optB88-vdW//rev-vdW-DF2 predicts that the Si3H8* → SiH3SiH2SiH2* + H* step on Si-terminated t-WSi2(112) at a CH3 precoverage of 4.8 nm⁻² (supercell area of 1.24 nm²) (remark: not checked against measurements) has a ΔEr (each adsorbed species calculated separately) of 0.16 eV. r2SCAN+rVV10//rev-vdW-DF2 gives CF3C(O)CO(ads) → CC(CF3)O(ads) + O(ads) on the Ir(100) surface (remark: not checked against measurements) a ΔEr (each adsorbed species calculated separately) of -0.03 eV.